Computed values

GGA-PBEsol predicts that Ca2PdPtAu2Al4 (space group #38) has an average distance d_avg from Pd to the 5 nearest atoms of 2.533 Å.